Simulation summary

1. monoclinic zirconium(IV) oxide in P2_1/c, monoclinic, hydrogen–scandium complex (H_{i}–Sc_{Zr}), charge -1, spin 1/2, about C1 symmetry, nucleus: Zr with 7 O at 2.13 to 2.26 Å, with the most spin: DD-PBE0 on HSE06 geometries (remark: not checked against measurements; this charge is never the stable one) C_Q(⁹¹Zr) -28.4 MHz